| Compound | Case | Method | Remark | Result |
|---|---|---|---|---|
| a-SiO2 with an OH site density of 4.1 sites/nm² | reaction Ru(PhEt)(Et-chd) → Ru(PhEt)* + Et-chd (Ru(PhEt)(Et-chd) = (1-ethyl-1,4-cyclohexadiene)(ethylbenzene)ruthenium) at a full inhibitor layer of (dimethylamino)trimethylsilane (bound by SiMe3(NMe2) + H* → SiC3H9* + C2H7N; 2.8 per nm²), less one molecule per cell,, 1.45 nm² supercell, gas pressure 10 Pa | transition-state theory on HSE06-D3(BJ)//r²SCAN+rVV10 | not checked against measurements; a spectator ligand has slipped on or left its metal; from a constrained structure, not a true saddle; one patch of a glass that a learned potential made; the constraint may raise the top; the slab has a lower form; the true top may be higher; with estimated vibrations | log₁₀ of the net reaction rate per surface site (s⁻¹) at 150 °C, side reactions ignored -24.7; log₁₀ of the net reaction rate per surface site (s⁻¹) at 250 °C, side reactions ignored -20.4; log₁₀ of the net reaction rate per surface site (s⁻¹) at 350 °C, side reactions ignored -17.4 |
| a-HfO2 with an OH site density of 6.7 sites/nm² | reaction Hf(NMe2)4 → HfC8H24N4(H)* (in which the surface's O-H bond parts, with what it took from the surface in brackets; Hf(NMe2)4 = tetrakis(dimethylamido)hafnium) at a full inhibitor layer of pinacolborane (bound by HBpin + H* → BC6H12O2* + H2; 3.3 per nm²), simulation cell cross-section 1.19 nm² | r²SCAN+rVV10 | not checked against measurements; one patch of a glass that a learned potential made | energy of the adsorbed products relative to the separated reactants 1.26 eV |
| TiN(111), with a full layer of O in the places of the next N, and H on one O in three, carrying the product of O-H* + MoCp2H2 → O-MoH(C5H5)2* + H2 | H2 adsorbed, simulation cell cross-section 0.93 nm² | transition-state theory on rev-vdW-DF2//r²SCAN+rVV10 | not checked against measurements; the precursor's own reaction is doubtful; the reference surface relaxed to a lower form | log10 of the molecular desorption rate constant in s⁻¹ at 450 °C 13.1 |
| a-Al2O3 with an OH site density of 7.2 sites/nm² | reaction O-H* + InMe3 → O-InMe2* + CH4 (InMe3 = trimethylindium) at a full inhibitor layer of aniline (bound by aniline + OH* → C6H6N* + H2O; 4.5 per nm²), less one molecule per cell,, 1.11 nm² supercell, gas pressure 10 Pa | transition-state theory on ωB97M-V//r²SCAN+rVV10 | not checked against measurements; one patch of a glass that a learned potential made; the slab has a lower form; with estimated vibrations | kB T² d ln k/dT for the reaction from the adsorbed state at 250 °C 1.44 eV; log10 of the first-order rate constant for reaction of the adsorbed species, in s⁻¹, at 250 °C -0.7; log kb (base 10, backward reaction, s⁻¹) at 250 °C -5.4; log10 of the reaction probability per surface collision at 250 °C -9.6 |
| Ru (0001), bare | reaction RuO4 → RuO3* + O* at a full inhibitor layer of 1-hexyne (bound by BuCCH → C6H9* + ½ H2; 6.3 per nm²), less one molecule per cell,, simulation cell cross-section 1.57 nm² | r²SCAN+rVV10 | not checked against measurements; the inhibitors move aside, over an unknown barrier | energy of the adsorbed products relative to the separated reactants -2.61 eV |
| Cu (110), bare | reaction Ru(tmm)(CO)3 → Ru(tmm)(CO)2* + CO* (Ru(tmm)(CO)3 = tricarbonyl(trimethylenemethane)ruthenium) at a full inhibitor layer of (dimethylamino)trimethylsilane (bound by SiMe3(NMe2) → SiC5H14N* + ½ H2; 1.9 per nm²), simulation cell cross-section 1.08 nm² | r²SCAN+rVV10 | not checked against measurements | energy of the adsorbed products relative to the separated reactants 0.18 eV |
| H-terminated Co(0001) with one H atom in every fcc hollow | reaction Ru(tmm)(CO)3 → C7H5O3Ru* + H* (by C-H scission; Ru(tmm)(CO)3 = tricarbonyl(trimethylenemethane)ruthenium), simulation cell cross-section 0.84 nm² | r²SCAN+rVV10 | this method missed its lab check on barriers | surface reaction barrier starting from the adsorbed state 2.25 eV; transition-state level, with the zero of energy at the separated reactants 1.75 eV |
| Si(100)(2×1) saturated with one NH2/H pair per dimer (all NH2 on one side of the row) | reaction MoCl5 → MoCl5* (in which the surface's Si-Si bond parts), simulation cell cross-section 1.18 nm² | r²SCAN+rVV10 | other bonds change too | newly formed Cl-Si bond length in the product 2.11 Å |